Simulation summary

Crystal & System & Theory & Remark & Result \\
\hline
4H-SiC(0001) covered with H & reaction CH3(g) + H* → CH4(g) (abstraction by a radical) at a surface Si atom, 0.98 nm² supercell & rev-vdW-DF2//r2SCAN+rVV10 & r2SCAN+rVV10 missed its lab check on barriers & activation barrier relative to the adsorbed state 0.04 eV; relative energy of the transition state (zero = separated reactants) -0.06 eV; E$_a$,rev (from adsorbed products) 0.93 eV; effective energy barrier including the desorption step (largest climb from any state to any later state) 0.10 eV \\
amorphous SiO$_2$ with a methylated surface, used as a model of SiOCH, having 2.8 Si-CH$_3$ and 1.4 OH per square nanometer & reaction O-H* + AlH3(NMe3) → O-AlH2(NMe3)* + H2 (AlH3(NMe3) = trihydrido(trimethylamine)aluminium), surface cell area 1.45 nm² & r2SCAN+rVV10 & this method missed its lab check on barriers; one patch of a glass that a learned potential made; the slab may have a lower form & activation energy from the adsorbed state 0.48 eV; ΔE$_{TS}$ (vs. separated reactants) -0.30 eV \\
hydrogen-passivated (2×1) reconstruction of the silicon (001) surface, outside the reaction site & reaction SiH3* → SiH* + H2(g) (elimination from an adsorbed fragment; the group's H leaves with one of its own H atoms) at the two atoms of one dimer (Ge-SiH3 and Ge-H), 2.36 nm² supercell & rev-vdW-DF2//r2SCAN+rVV10 & not checked against measurements & E$_a$ 2.04 eV \\
H-covered Ge(001)-2×1 & reaction Sn (second layer) + Ge (top layer) → Sn (top layer) + Ge (second layer) (direct exchange between the top two layers; the two bonded atoms swap places directly, with no adatom or vacancy to help), 2.56 nm² supercell & rev-vdW-DF2//r2SCAN+rVV10 & not checked against measurements & E$_a$ 2.13 eV; reverse reaction barrier 2.13 eV; overall activation energy, largest rise from any state to a later one 2.13 eV \\
Si(100)-(2×1), with one H on each dimer atom & reaction Si-H* + MoO2Br2 → Si-Br* + MoHO2Br, 1.18 nm² cell & optB88-vdW//r2SCAN+rVV10 & r2SCAN+rVV10 missed its lab check on barriers & activation energy from the adsorbed state 1.01 eV; ΔE$_{TS}$ (vs. separated reactants) 0.45 eV \\
amorphous HfO2 with 6.7 OH per nm² & reaction O-H* + Ru(EtCp)2 → O-Ru(EtCp)* + EtCpH (Ru(EtCp)2 = bis(ethylcyclopentadienyl)ruthenium) at a full inhibitor layer of acetylacetone (enol) (bound by Hacac + OH* → C5H7O2* + H2O; 3.3 per nm²), 1.19 nm² cell & r2SCAN+rVV10 & not checked against measurements; a higher saddle may lie on the way; a surface atom is drawn up, over an unknown barrier; an unconfirmed saddle; crowded by its periodic images; one patch of a glass that a learned potential made & activation energy from the adsorbed state 4.51 eV \\
amorphous Si3N4 with 4.3 NH2 and 4.3 NH per nm² & reaction N-H* + RuO4 → N-RuO3(OH)*, 1.16 nm² cell & r2SCAN+rVV10 & this method missed its lab check on barriers; a lower path may exist; a spin crossing wasn't calculated; an electron probably moves on adsorption; its edge-sharing tetrahedra may be unusually reactive; its electronic state is in doubt; one patch of a glass that a learned potential made; the slab has a lower form & activation energy from the adsorbed state 1.23 eV \\
clean ruthenium (0001) surface & reaction WF6 → WF5* + F*, surface cell area 1.01 nm² & optB88-vdW//r2SCAN+rVV10 & r2SCAN+rVV10 missed its lab check on barriers; a higher saddle may lie on the way & activation energy from the adsorbed state 0.09 eV; ΔE$_{TS}$ (vs. separated reactants) -0.64 eV \\
clean copper (111) surface & reaction BuPO3H2 → O2P(OH)Bu* + H* (by O-H scission; BuPO3H2 = butylphosphonic acid), surface cell area 1.48 nm² & optB88-vdW//r2SCAN+rVV10 & r2SCAN+rVV10 missed its lab check on barriers & activation energy from the adsorbed state 0.73 eV; ΔE$_{TS}$ (vs. separated reactants) -0.45 eV \\
amorphous Al$_2$O$_3$ with 7.2 F/nm² & ligand transfer F* + TiCl4 → Cl* + TiFCl3, which hands Cl to a top Al atom (originally bonded to 2 O and 2 F), 1.11 nm² supercell & ωB97M-V//r2SCAN+rVV10 & r2SCAN+rVV10 missed its lab check on barriers; a higher saddle may lie on the way; a lower path may exist; much of the barrier may be the way back from a partly reacted state; one patch of a glass that a learned potential made; the surface is metastable, as it has a lower form & activation barrier relative to the adsorbed state 0.82 eV; apparent activation barrier relative to the separated reactants -0.20 eV; reverse activation barrier relative to the adsorbed products 0.77 eV; overall activation barrier including product desorption (maximum energy increase from any state to a subsequent one) 0.98 eV \\
AlN(10-10) surface terminated by one NH$_2$ per top-layer Al and one H per top-layer N & reaction N-AlMe2* + H → N-AlMe* + CH4 (ligand's removal by a hydrogen atom; following N-H* + AlMe3 → N-AlMe2* + CH4; the grafted Al is bonded to one N and one NH2 of the surface), 0.93 nm² supercell & HSE06-D3(BJ)//r2SCAN+rVV10 & not checked against measurements & activation barrier relative to the adsorbed state 0.89 eV; relative energy of the transition state (zero = separated reactants) 0.76 eV; E$_a$,rev (from adsorbed products) 2.11 eV \\